Calculated properties

- the gas-phase abstraction RhF6 + CH3 → RhF5 + CH3F: ωB97X-D3(BJ) Rh Hirshfeld charge (first product) 0.99 e, newly formed C–F bond distance in product 2 1.39 angstrom, MBO of the newly formed C–F bond in product 2 0.86, Hirshfeld (stockholder) charge on the second product's C atom -0.01 e